1. NaSnF$_2$Br [P2$_1$/m], (001) surface plane, 7.7 Å film: hybrid DFT (HSE06) electron affinity (EA) 1.84 eV
2. ZrSnS2Se2 [C2/m], sheet, 3 layers: r2SCAN-L electron affinity (EA) 6.04 eV
3. SrPdTe [I4$_1$md], (110) surface plane, 9.4 Å film: hybrid DFT (HSE06) electron affinity (EA) 2.94 eV
4. Na$_2$Li$_2$PbSb$_2$ [R-3m], (0001) surface plane, 8.4 Å film: hybrid DFT (HSE06) electron affinity (EA) 1.68 eV
5. SrPtH$_4$ [Immm], (001) surface plane, 10.5 Å film: HSEsol electron affinity (EA) 3.97 eV
6. In$_2$Al$_3$PAs$_4$ [Cm], (010) surface plane, 8.2 Å film: HSE12 electron affinity (EA) 3.80 eV
7. RhGaSe$_3$ [P2$_1$/m], free-standing 2D crystal, 1 layer: rVV10 electron affinity (EA) 4.90 eV
8. MgPSe$_3$, substitutional bismuth on the selenium site in a sheet, 1 in 24: DFT (r2SCAN) (remark: doubtful) electron affinity (EA) 4.73 eV
9. Cu$_2$GeS$_2$Se [Imm2], (010) surface plane, 11.2 Å film: hybrid DFT (HSE06) electron affinity (EA) 4.36 eV
10. MgHgS$_2$ [Pna2$_1$], (010) surface plane, 4.1 Å film: AM05 electron affinity (EA) 3.41 eV
11. Be$_4$CdTe$_5$ [I-4m2], (100) surface plane, 8.1 Å film: DFT (r2SCAN) electron affinity (EA) 3.35 eV
12. radium fluoride [Fm-3m], (110) surface plane, 9.0 Å film: DFT (r2SCAN) electron affinity (EA) 0.57 eV
13. Si$_2$GeSn [Ama2], (100) surface plane, 10.0 Å film, hydrogen-capped: TPSS electron affinity (EA) 3.65 eV
14. silver indium selenide [Pna2$_1$], (100) surface plane, 7.3 Å film: hybrid DFT (HSE06) electron affinity (EA) 4.30 eV
15. RbAlPH [P6$_3$mc], (11-20) surface plane, 4.0 Å film: DFT (r2SCAN) electron affinity (EA) 1.19 eV
16. Cs4PtO4 [C2/m], (010) surface, 9.9 Å film: DFT (r2SCAN) electron affinity (EA) 3.36 eV
17. Sn$_4$GeTe$_5$ [I4], (100) surface plane, 19.7 Å film: DFT (PBEsol) electron affinity (EA) 3.88 eV
18. Cd$_3$Hg$_2$S$_4$Te [Imm2], (100) surface plane, 8.5 Å film: DFT (PBEsol) electron affinity (EA) 4.54 eV
19. BaMg$_2$O$_3$ [Immm], (100) surface plane, 5.3 Å film: DFT-LDA electron affinity (EA) 2.44 eV
20. Pb$_3$SnSe$_4$ [I4/mmm], (100) surface plane, 6.1 Å film: HISS electron affinity (EA) 2.89 eV
21. Sn$_2$S$_3$Se, substitutional antimony on the selenium site in a sheet, 1 in 6: r2SCAN+D3(BJ)-ATM (remark: doubtful) electron affinity (EA) 5.78 eV
22. Zr2N2O [I4/mmm], (101) surface, 11.3 Å film: DFT-LDA electron affinity (EA) 3.40 eV
23. Ag$_2$TeS [Cmc2$_1$], (100) surface plane, 6.7 Å film: DFT (r2SCAN) electron affinity (EA) 4.03 eV
24. VNbO4 [C2/m], (110) surface, 11.0 Å film: DFT (r2SCAN) electron affinity (EA) 4.18 eV
25. Mg$_2$TaN$_3$, (100)-oriented film, about 10 Å thick ({11-20} on the underlying hexagonal axes): DFT (PBEsol) electron affinity (EA) 2.08 eV
26. PdSnSe$_4$ [C2/m], free-standing 2D crystal, 4 layers: DFT-LDA electron affinity (EA) 5.25 eV
27. KCuTe, (11-20)-oriented film, about 11 Å thick (on the ordered crystal's own axes), with Na for the outermost K: DFT (PBEsol) electron affinity (EA) 3.22 eV
28. BZrN$_2$Cl [I-4m2], (100) surface plane, 5.9 Å film: DFT (r2SCAN) electron affinity (EA) 4.09 eV
29. AgCoCl$_3$, neutral chlorine vacancy defect (site 1 of 3) in a sheet, 20-atom cell: hybrid DFT (HSE06) (remark: not the ground state; doubtful: the run may have ended in a false, metastable or unconverged electronic or spin state) electron affinity (EA) 4.64 eV
30. PbCd2SeTe2 [Cm], (010) surface, 9.0 Å film: DFT (r2SCAN) electron affinity (EA) 3.49 eV
31. Ba$_3$MgGe$_2$ [Ibam], (010) surface plane, 7.7 Å film: DFT (PBEsol) electron affinity (EA) 0.60 eV
32. Ruddlesden-Popper Sr2TiO4 [I4/mmm], (100) surface, 3.9 Å film: DFT (PBEsol) electron affinity (EA) 1.23 eV